| formula | functional | remark | frozen-ion inverse interfacial capacitance [m²/F] | clamped-ion equivalent oxide thickness change ΔEOT [angstrom] |
|---|---|---|---|---|
| Ge(100) covered by epitaxial SrZrO3, with 6 added O atoms | r2SCAN+rVV10 | an idealized interface; not checked against measurements | 5.5 | 1.9 |